Simulation summary

formula	space group	theory	result
Ga₃RhCa₄	Pmm2	r²SCAN	elastic stiffness C11 40.8 GPa; elastic stiffness C12 34.7 GPa; elastic stiffness C13 35.2 GPa; elastic stiffness C22 95.0 GPa; elastic stiffness C23 23.5 GPa; elastic stiffness C33 69.8 GPa
CuAsS2	Pnma	r2SCAN+rVV10	elastic stiffness C44 32.7 GPa; elastic stiffness C55 24.2 GPa; elastic stiffness C66 31.2 GPa